Calculated properties

DFT-r2SCAN run on Nb2VRh (P4/mmm), +4.5% biaxial strain in the (001) plane finished: lowest optical phonon frequency at Γ (imaginary shown as negative) = 104.3 cm^-1
MACE-MPA-0 (machine-learned potential) run on Rb2CaThS4 (P2/m) finished: lowest optical phonon frequency at Γ (imaginary shown as negative) = 55.85 cm^-1
DFT-r2SCAN run on CaAu2AgZn2 (P-3m1), -3% biaxial strain in the (0001) plane finished: lowest optical phonon frequency at Γ (imaginary shown as negative) = 61.66 cm^-1
DFT-r2SCAN run on Ca4Ag3AuAs4 (Imm2) finished: lowest optical phonon frequency at Γ (imaginary shown as negative) = -26.08 cm^-1
PET-OMat-S (machine-learned potential) run on D022 NbPd3 (I4/mmm) finished: lowest optical phonon frequency at Γ (imaginary shown as negative) = 145.9 cm^-1
PET-OMAD-S (machine-learned potential) run on RbLi2YCl6 (R-3), +5.4% shear strain between [0001] and [1-100] finished: lowest optical phonon frequency at Γ (imaginary shown as negative) = -48.36 cm^-1
DFT-r2SCAN run on Cd3Se2Te (P3m1), +3% biaxial strain in the (0001) plane finished: lowest optical phonon frequency at Γ (imaginary shown as negative) = 20.54 cm^-1
Stillinger-Weber (force field) run on Zn4S2SeTe (P-4m2) finished: lowest optical phonon frequency at Γ (imaginary shown as negative) = 73.26 cm^-1
DFT-PBEsol run on Sc2InN3 (Immm), at 10 GPa finished: lowest optical phonon frequency at Γ (imaginary shown as negative) = 149.3 cm^-1, mean κ_lat (T = 300 K) = 20.46 W/(m·K), Tr(κL)/3 at 300 K with zero isotopic mass variance = 20.49 W/(m·K)
PET-OMat-S (machine-learned potential) run on Mg2Hg2ZnSe5 (R3m) finished: lowest optical phonon frequency at Γ (imaginary shown as negative) = 19.93 cm^-1, mean κ_lat (T = 300 K) = 1.791 W/(m·K), κ_lat ⊥ c at 300 K = 2.182 W/(m·K), c-axis lattice thermal conductivity at 300 K = 1.009 W/(m·K), Tr(κL)/3 at 300 K with zero isotopic mass variance = 1.817 W/(m·K)
DFT-r2SCAN run on delafossite silver indium oxide (R-3m), -1% uniaxial strain along [11-20] finished: lowest optical phonon frequency at Γ (imaginary shown as negative) = 81.12 cm^-1
DFT-HSE06 run on HfTiAu2 (P4mm), at 10 GPa finished: lowest optical phonon frequency at Γ (imaginary shown as negative) = 114.5 cm^-1
DFT-PBEsol run on Mg7CdO8 (Pmmm) finished: lowest optical phonon frequency at Γ (imaginary shown as negative) = 121.0 cm^-1, mean κ_lat (T = 300 K) = 11.45 W/(m·K), Tr(κL)/3 at 300 K with zero isotopic mass variance = 11.79 W/(m·K)
DFT-r2SCAN run on HfZrIn (P4/nmm), -3.6% biaxial strain in the (110) plane finished: lowest optical phonon frequency at Γ (imaginary shown as negative) = 74.63 cm^-1
DFT-r2SCAN run on CsAlS2 (C2/c), +1.6% uniaxial strain along [010] finished: lowest optical phonon frequency at Γ (imaginary shown as negative) = 38.47 cm^-1, ⟨ε∞⟩ = 3.233, mean long-wavelength refractive index = 1.798
SevenNet-l3i5 (machine-learned potential) run on In3Ga2As5 (R3m), +3% biaxial strain in the (0001) plane, other dimensions held finished: lowest optical phonon frequency at Γ (imaginary shown as negative) = 35.38 cm^-1
DFT-r2SCAN run on Cd2Be4S5Se (R3m) finished: lowest optical phonon frequency at Γ (imaginary shown as negative) = 34.73 cm^-1
DFT-PBEsol run on InGa3AlN5 (Imm2) finished: lowest optical phonon frequency at Γ (imaginary shown as negative) = 97.83 cm^-1
DFT-PBEsol run on stannite-type Cu2ZnGeTe4, -1.5% uniaxial strain along [100] finished: lowest optical phonon frequency at Γ (imaginary shown as negative) = 50.90 cm^-1
DFT-PBEsol run on Ca3Hf2ZrO9 (Cmmm) finished: lowest optical phonon frequency at Γ (imaginary shown as negative) = -187.2 cm^-1, ⟨ε∞⟩ = 4.528, mean long-wavelength refractive index = 2.128
rVV10 run on solid hydrogen peroxide (HO), +1.6% biaxial strain in the (110) plane finished: lowest optical phonon frequency at Γ (imaginary shown as negative) = 96.65 cm^-1
PET-OMAD-S (machine-learned potential) run on Ag2ZnSnS4 (I-4), at 2 GPa finished: lowest optical phonon frequency at Γ (imaginary shown as negative) = 26.69 cm^-1
MACE-MPA-0 (machine-learned potential) run on YNiGa (P-6m2) finished: lowest optical phonon frequency at Γ (imaginary shown as negative) = 131.8 cm^-1
PET-OMat-S+D3(BJ) (machine-learned potential) run on Sc2GaAlN4 (C2/m) finished: lowest optical phonon frequency at Γ (imaginary shown as negative) = 149.4 cm^-1
SevenNet-l3i5+D3(BJ) (machine-learned potential) run on Ba2CuNiO4 (C2/m), -3% biaxial strain in the (001) plane, other dimensions held finished: lowest optical phonon frequency at Γ (imaginary shown as negative) = 77.85 cm^-1
PET-OMat-S (machine-learned potential) run on InVO2 (R-3m), +1.5% shear strain between [0001] and [1-100] finished: lowest optical phonon frequency at Γ (imaginary shown as negative) = 39.53 cm^-1
MACE-MPA-0+D3(BJ) (machine-learned potential) run on AlInSi2S6 (Cm) finished: lowest optical phonon frequency at Γ (imaginary shown as negative) = 47.95 cm^-1
DFT-r2SCAN run on tetragonal SrCuO2, +1.5% uniaxial strain along [100] finished: lowest optical phonon frequency at Γ (imaginary shown as negative) = 152.2 cm^-1
DFT-HSE06 run on WTaAl10 (P312) finished: lowest optical phonon frequency at Γ (imaginary shown as negative) = 117.1 cm^-1
DFT-PBEsol run on CuSn2GaO4 (C2/m) finished: lowest optical phonon frequency at Γ (imaginary shown as negative) = 82.66 cm^-1
PET-MAD-S 1.6 (machine-learned potential) run on HfW2VC4 (I4/mmm) finished: lowest optical phonon frequency at Γ (imaginary shown as negative) = -101.8 cm^-1
DFT-PBEsol run on Zr4CuZn (P4/mmm) finished: lowest optical phonon frequency at Γ (imaginary shown as negative) = 82.54 cm^-1